Calculated properties

Calculations on ordered Ga0.5Al0.5Sb0.25As0.75 [Fmm2, #42] (sheared by +3.6% between the [001] and [010] axes) with WC yield a conduction-band effective mass of 0.13 m_0.

Calculations on SnFe2BaO6 [P4/mmm, #123] with PET-OMat-S (machine-learned potential) yield a compression modulus of 140 GPa.